We ran PBE0-D3(BJ) on gaseous CdI and found that its electric dipole moment is 3.02 D, its HOMO energy level is -6.23 eV, its calculated ΔE_HOMO-LUMO is 2.50 eV, its vibrational zero-point energy is 1.0 kJ/mol, its standard absolute molar entropy, 298 K is 273 J/(mol K) and its harmonic IR peak position of the most intense band is 172 cm⁻¹.
When the product complex of the vapor-phase ligand redistribution AlH(CH3)2 + Al(C2H5)3 → AlH(C2H5)(CH3) + Al(C2H5)2(CH3) (singlet) is calculated with ωB97X-D3(BJ), the bond distance d_Al–C of the longer bond created by the reaction is 2.13 Å and the Mayer bond order (MBO) of the longer Al–C bond made in the reaction is 0.62.
When the reaction O-H* + HfCl4 → O-HfCl3* + HCl on amorphous WO3 with 4.1 OH per nm² (a model of tungsten's native oxide) (1.46 nm² cell) is calculated with HSE06-D3(BJ)//r2SCAN+rVV10 (remark: r2SCAN+rVV10 missed its lab check on barriers; one patch of a glass that a learned potential made), the reaction barrier from the adsorbed state is 0.51 eV and the TS energy relative to separated reactants is -0.86 eV.
When an O atom (neighbours Zn at 1.99 Å (which has 4 O), Zn at 2.07 Å (4 O), In at 2.18 Å (6 O), In at 2.26 Å (4 O); 2.71 Å from the defect) at an O vacancy (charge +1; the missing O was bonded to 2 In and 1 Zn; nearest metals In at 2.0 Å, Zn at 2.1 Å, In at 2.2 Å, In at 3.1 Å and In at 3.3 Å) in amorphous InZnO_x (In/Zn = 1/1) is calculated with r2SCAN (remark: a learned potential made the glass; it may ionize in a larger cell; this form is never the stable one in HSE06), the s-like net spin within the atom's PAW radius is 0.005 electrons and the p-projected spin density integrated over the atomic PAW sphere is 0.058 electrons.
We ran r2SCAN+rVV10 on the reaction O-Zr(NMe2)3* + H → O-Zr(NMe2)2* + HNMe2 (ligand's removal by a hydrogen atom; following O-H* + Zr(NMe2)4 → O-Zr(NMe2)3* + HNMe2; the grafted Zr is bonded to one O and one OH of the surface) on low-cristobalite SiO2(101) with 4.9 single silanol groups per square nanometre (1.63 nm² cell) (remark: not checked against measurements; other bonds change too) and found that its reaction energy with both reactants and products at infinite separation is -0.98 eV, its reaction energy to the adsorbed product state, referenced to the separated reactants, before desorption is -1.59 eV and its desorption energy of the gas-phase product is 0.62 eV.
When anatase TiO2 co-doped with 2 Sc and 1 W on Ti sites per 16 formula units (lowest arrangement found, stress-free, space group C2, the ideal anatase cell's axes a ≤ b, single domain at 0 K and fixed strain) is calculated with PBEsol (remark: the same calculation in r2SCAN+rVV10 missed its lab check; a very soft mode makes the permittivity uncertain along one axis; functionals give different space groups), the smallest principal component of the static permittivity tensor is 24.8, the intermediate principal static relative permittivity is 124 and the maximum static dielectric eigenvalue ε_max is 138.
When orthorhombic Pca2₁ HfO2 ((111) film at +2% biaxial strain, uniform polarization reversal through the tetragonal structure) is calculated with PBEsol (remark: not checked against measurements; the tetragonal structure is no minimum here, so the path may pass by others), the ferroelectric switching energy barrier is 63.7 meV per formula unit and the ½ΔP on switching, c-axis component is 49.2 μC/cm2.
When a Zn atom (bonded to 4 O; to 5 O without the defect; 2.11 Å from the defect) at interstitial H (charge -1; as a hydroxyl; nearest metals Zn at 2.1 Å, Zn at 2.3 Å, Ga at 2.3 Å, In at 2.7 Å and In at 3.0 Å) in amorphous In-Ga-Zn oxide (In:Ga:Zn = 2:1:1) is calculated with HSE06 on r2SCAN geometries (remark: such values missed their lab check; a learned potential made the glass; it may ionize in a larger cell; metals trap two of the electrons, and in HSE06 such forms are almost never as stable as charge +1), the C_Q(⁶⁷Zn) is 22.4 MHz.
We ran LAK on r2SCAN geometries on an In atom (bonded to 6 O at 2.04 to 2.41 Å) (the higher in coupling of 2 such) in amorphous In-Ga-Zn oxide (In:Ga:Zn = 5:1:3) (defect-free, quenched sample 4) (remark: such values missed their lab check, which had only other elements; a learned potential made the glass) and found that its nuclear quadrupole interaction constant C_Q(¹¹⁵In) is 191 MHz.
When a random O atom in am-In2O3 (defect-free) is calculated with r2SCAN with half a core hole (remark: such values missed their lab check; a learned potential made the glass), the mean O K-edge absorption onset over 32 sites (cross-section threshold 0.25 Mb, 1 eV broadening, calibrated to the measured ZnO peak) is 531.36 eV, the minimum O K-edge absorption onset over 32 sites (cross-section threshold 0.25 Mb, 1 eV broadening, calibrated to the measured ZnO peak) is 530.85 eV, the onset energy E_onset of the O K absorption edge at 0.25 Mb (largest of 32 site values, 1 eV broadening, calibrated against the measured ZnO peak) is 531.82 eV, the SD (1σ) of the O K-edge XANES onset energy over 32 sites is 0.28 eV, the site-averaged O K-edge XANES onset energy (13 sites with 3 In nearest neighbors, 0.25 Mb cross-section criterion, 1 eV broadening, energy scale aligned with the measured ZnO peak) is 531.13 eV and the site-averaged O K-edge XANES onset energy (19 sites with 4 In nearest neighbors, 0.25 Mb cross-section criterion, 1 eV broadening, energy scale aligned with the measured ZnO peak) is 531.52 eV.
We ran r2SCAN+rVV10 on the reaction H2O(g) → OH* + H* (dissociative adsorption; OH goes to the Si atom and H to the C atom) at an atom of a step's edge and the lower terrace's nearest (bare Si and bare C) on H-precovered 4H-SiC(000-1) surface with bilayer steps, bare only where the reaction needs open sites (2.62 nm² cell) and found that its d_O-Si (new bond, final state) is 1.66 Å and its d_H-C (new bond, final state) is 1.10 Å.
We ran r2SCAN on β-Ga2O3 (C2/m) with Ge on 8.33% of the Ga sites (3.2×10²¹ cm⁻³) (periodic array of neutral dopants, site beside 4 O, at the undoped r2SCAN lattice, site symmetry m, no spin-orbit coupling) (remark: the same calculation in HSE06 missed its lab check; another form is close in energy, and other methods may prefer it) and found that its band-filling shift of the absorption edge for as many electrons in the rigid bands of the dopant-free host is 1.910 eV, its m*e,opt of the undoped host in the RBA at matched carrier density is 0.593 m₀ and its rigid-band unscreened plasma energy of the pristine host at equal electron density is 2.72 eV.
When the reaction O-H* + O-TiCl3* → (O)2TiCl2* + HCl (later ligand exchange; following O-H* + TiCl4 → O-TiCl3* + HCl; the grafted Ti is bonded to one O and one OH of the surface) on hydroxylated anatase TiO2(001) (4.7 terminal OH nm⁻²) (1.28 nm² cell) is calculated with r2SCAN+rVV10, the Bader charge of the reacting O atom at the transition state is -1.16 e, the Bader charge of the reacting H atom at the transition state is 0.50 e, the Bader charge of the reacting Ti atom at the transition state is 2.19 e and the Bader charge of the reacting Cl atom at the transition state is -0.54 e.
When the gas-phase reaction AlH2(NEt2) → AlH + HNEt2 is calculated with PBE0-D3(BJ), the size of the imaginary frequency along the reaction coordinate at the transition state is 1410 cm⁻¹, the breaking Al-H bond length in the transition state is 1.693 Å, the breaking Al-N bond length in the transition state is 1.912 Å and the forming N-H bond length in the transition state is 1.491 Å.
When Hf(NEtMe)4 adsorbed on Si(111), with one CH3 on each top Si atom (coverage 0.65 per nm², intact) is calculated with ωB97M-V//r2SCAN+rVV10 (remark: not checked against measurements), the E_slab+ads − E_slab − E_ads,free is -0.74 eV.
When the reaction of H3O⁺(aq) with the GaAs model cluster Ga(OH)2(H2O)-AsH2 that hydrolyzes the Ga–As bond (1 further explicit water, etchant at 1 mol/L, hydrolysis) is calculated with ωB97M-V/SMD//B3LYP-D4 (remark: this method missed its lab check; the vibrations don't confirm a saddle; includes the metal's uptake of water; the metal may hold too few waters; with so few waters the separated reactants lie too high, so the etchant seems too reactive), the electronic energy of the second transition state (Ga–As bond breaking) with respect to the isolated reactants is -50.5 kJ/mol.
When Si* + WBr5* → SiBr* + WBr4* on Si-terminated tetragonal WSi2(112) is calculated with r2SCAN+rVV10//rev-vdW-DF2 (remark: this method puts whole depositions too far uphill; the surface itself rearranges), the ΔEr (each adsorbed species calculated separately) is 0.10 eV.
We ran PBEsol on r2SCAN+rVV10 geometries on a free-standing (011) film of 8 cation layers cut from polar orthorhombic (Pca21) ZrO2 (polar axis c, at -1.5% biaxial strain, with 1 × (OH⁻ added on the positive face and H⁺ added on the negative face) per 37 Å² cell) (remark: not checked against measurements) and found that its specific surface energy (mean of both faces, relative to the equally strained crystal and free H2O at 0 K) is 1.0 J m-2, its energy relative to the bulk monoclinic (P21/c) phase without strain and free H2O at 0 K is 357.6 meV per cation and its energy of the corresponding bulk at the same strain with respect to unstrained monoclinic (P21/c) bulk is 63.0 meV per cation.
We ran PBE0-D3(BJ)//ωB97X-D3(BJ) on the gas-phase electron-impact dissociative ionization Si(SiH3)F2 + e⁻ → SiH3⁺ + SiF2 + 2e⁻ (remark: not checked against measurements) and found that its thermochemical reaction threshold ΔE(0 K) is 9.59 eV.
We ran HISS on regular O site near the interface between amorphous InGaZnO4 and amorphous HfO2 on top of it (0.7 Å into the amorphous InGaZnO4 from interface 1, total charge +1, reaction: O-H → H on another O, sought towards the channel's middle) (remark: one path at one site in one model; not checked against measurements) and found that its activation energy of the forward reaction is 0.79 eV, its ETS − EFS is 0.77 eV and its energy change of the reaction (products minus reactants) is 0.02 eV.
When (cyclopentadienyl)tris(dimethylamido)hafnium adsorbed on a full inhibitor layer of 1,3-dimethylimidazol-2-ylidene (bound by IMe → C5H7N2* + ½ H2; 3.8 per nm²) on clean (0001) facet of Ru (1.57 nm² cell, gas at 10 Pa) is calculated with transition-state theory on r2SCAN+rVV10 (remark: not checked against measurements; with estimated vibrations), the log₁₀ of the equilibrium fractional surface coverage of the undissociated molecule at 250 °C, reactions excluded is -9.4.
We ran scalar-relativistic CCSD(T) on an isolated neutral Ar–Te atom pair (lowest electronic state found, relative to the separate atoms) (remark: not checked against measurements) and found that its interatomic potential at 0.4 Å is 3068.7 eV, its interatomic potential at 0.45 Å is 2236.0 eV, its interatomic potential at 0.5 Å is 1681.1 eV, its interatomic potential at 0.6 Å is 994.5 eV, its interatomic potential at 0.7 Å is 594.9 eV and its interatomic potential at 0.8 Å is 375.8 eV.
We ran ωB97M-V//ωB97X-D3(BJ) on the neutral loss of WH5 from rearranged gaseous WH6⁺ yielding H⁺ (remark: not checked against measurements) and found that its dissociation energy at 0 K is 7.54 eV.
When the asymmetric Σ3 (55-1)/(117) tilt boundary about [1-10] in rock-salt-structured TiN is calculated with r2SCAN (remark: not checked against measurements), the W_sep (perfect crystal, cleaved on the boundary planes) is 5.04 J m-2.